{"compound": "Ruddlesden–Popper Sr3Ti2O7", "space_group": "I4/mmm", "system": "+1.6% biaxial strain in the (001) plane, other dimensions held", "method": "PBEsol", "theoretical direct band gap [eV]": 2.132}
{"compound": "CaSr2BaO4", "space_group": "#65", "system": "-0.8% biaxial strain parallel to (001)", "method": "MVS", "theoretical direct band gap [eV]": 3.385}
{"compound": "TaGaSe4", "space_group": "#13", "method": "HSEsol", "theoretical direct band gap [eV]": 1.047}
{"compound": "AuAg2Na3F6", "space_group": "#12", "system": "+1.6% biaxial strain parallel to (001)", "method": "PBEsol", "theoretical direct band gap [eV]": 2.060}
{"compound": "Mg3SSe2", "space_group": "#71", "system": "external pressure of 10 GPa", "method": "MVS", "theoretical direct band gap [eV]": 3.381}
{"compound": "Zn3CaO4", "space_group": "#166", "method": "mBJ", "theoretical direct band gap [eV]": 3.561}
{"compound": "InGa2AlO6", "space_group": "R-3", "system": "at 5 GPa", "method": "PBEsol", "theoretical direct band gap [eV]": 2.974}
{"compound": "Al3Ga2P3Sb2", "space_group": "#44", "method": "HSE06", "theoretical direct band gap [eV]": 1.496}
{"compound": "SrO2", "space_group": "#71", "system": "-1% axial strain in the [100] direction", "method": "HSE06", "theoretical direct band gap [eV]": 4.350, "strain energy per atom [meV per atom]": 0.408, "longitudinal stress in uniaxial tension (+) or compression (−) [GPa]": -0.836}
{"compound": "PtRuO4", "space_group": "#65", "system": "external pressure of 2 GPa", "method": "HSE12s+SOC", "remark": "doubtful", "theoretical direct band gap [eV]": 1.716}
{"compound": "SnHfGe2O8", "space_group": "#47", "method": "evGW0@r2SCAN", "theoretical direct band gap [eV]": 3.641}
{"compound": "ScYSrTe4", "space_group": "#10", "system": "+2.4% biaxial strain parallel to (001)", "method": "GW (G0W0@r2SCAN)", "theoretical direct band gap [eV]": 1.874}
{"compound": "Mg3SrS4", "space_group": "#123", "method": "LC-ωPBE", "theoretical direct band gap [eV]": 8.461}
{"compound": "wurtzite-derived ZnSiN2", "system": "[001], [100] shear strain component = +5.4%", "method": "HSE06", "theoretical direct band gap [eV]": 5.087}
{"compound": "InAl3As4", "space_group": "Amm2", "method": "HISS", "theoretical direct band gap [eV]": 2.203}
{"compound": "CdSr2Se3", "space_group": "#71", "method": "HSE06", "theoretical direct band gap [eV]": 2.288}
{"compound": "SrSb2SnO6", "space_group": "R3", "system": "+3% uniaxial strain along [0001]", "method": "evGW@r2SCAN", "theoretical direct band gap [eV]": 5.406}
{"compound": "AlLaTe2", "space_group": "#6", "system": "-3.6% axial strain in the [001] direction", "method": "r2SCAN+SOC", "theoretical direct band gap [eV]": 0.632}
{"compound": "HgAu2SiSSe3", "space_group": "#8", "method": "HSE06", "theoretical direct band gap [eV]": 1.619}
{"compound": "Ga3BP3Sb", "space_group": "#38", "system": "using the Al3BP3Sb cell parameters", "method": "GW (G0W0@PBE)", "theoretical direct band gap [eV]": 1.409}
{"compound": "MgCN2", "space_group": "#62", "method": "HSE06", "theoretical direct band gap [eV]": 5.737}
{"compound": "Zn3Cd2O5", "space_group": "#166", "method": "HSE06", "theoretical direct band gap [eV]": 1.777, "observed": "Cd0.4Zn0.6O (alloy, wurtzite, P63mc): optical gap = 2.95 eV (direct, electrodeposited polycrystalline film, optical transmission)"}
{"compound": "In3Na3SeS5", "space_group": "#157", "system": "external pressure of 1.5 GPa", "method": "HSE06", "theoretical direct band gap [eV]": 2.981}
{"compound": "CdMgSeTe", "space_group": "#24", "method": "PBEsol", "theoretical direct band gap [eV]": 1.224}
{"compound": "SnGe3Se4", "space_group": "Pm", "method": "N12-SX", "theoretical direct band gap [eV]": 1.446}
{"compound": "NaCsPH", "space_group": "#156", "system": "external pressure of 1 GPa", "method": "HSE06", "theoretical direct band gap [eV]": 2.178}
{"compound": "CaSr3N2Br2", "space_group": "#166", "method": "r2SCAN", "theoretical direct band gap [eV]": 1.609}
{"compound": "SnGe2N4", "space_group": "#74", "system": "+0.5% biaxial strain parallel to (010)", "method": "PBEsol", "theoretical direct band gap [eV]": 0.707}
{"compound": "Mg2CdO3", "space_group": "Immm", "method": "LDA", "theoretical direct band gap [eV]": 2.480}
{"compound": "Ca2Ba2SiGeSe8", "space_group": "#6", "method": "GW (G0W0@r2SCAN)", "theoretical direct band gap [eV]": 3.369}
{"compound": "rutile SnO2", "system": "+1.5% biaxial strain parallel to (100)", "method": "HSE06", "theoretical direct band gap [eV]": 2.619, "observed": "SnO2 (P42/mnm): band gap = 3.6 eV (n-type)"}
{"compound": "Pt2NaTe3", "space_group": "#166", "method": "HSE06", "theoretical direct band gap [eV]": 0.802}